| Formula | Case | Theory | Remark | Reaction energy (each species adsorbed separately) [eV] |
|---|---|---|---|---|
| reaction Ru(acac)2(CO)2* + O* → Ru(CH3C(O)CHC(CH2)O)(acac)(CO)2* + OH* on Ru(10-15) | acac: acetylacetonate | r2SCAN+rVV10//rev-vdW-DF2 | this method puts whole depositions too far uphill | -1.92 |